{"compound": "bare Ni(111)", "system": "ordered monolayer of the thiol C12H26S (R-SH → RS* + ½ H2, R = dodecyl), 3.85 molecules per nm², 1 per cell", "method": "r2SCAN+rVV10 on rev-vdW-DF2 geometries", "remark": "not checked against measurements; uncertain by about 0.2 μB", "FM slab spin moment difference, coated minus uncoated [μB per molecule]": -0.3}